Calculated properties

1. cubic B1 Co6 Sn2 [Fm-3m, cubic]: r2SCAN meta-GGA ΔHf 0.1 eV atom⁻¹
2. monoclinic Ge1 Pb1 S4 Tl2 [P2_1/c, monoclinic]: r2SCAN+rVV10 ΔHf -0.6 eV atom⁻¹
3. cubic Co1 Ru1 Y2 [Fm-3m, cubic]: r2SCAN meta-GGA ΔHf -0.2 eV atom⁻¹
4. ScIrAl2 [Cmcm]: r2SCAN meta-GGA ΔHf -0.9 eV atom⁻¹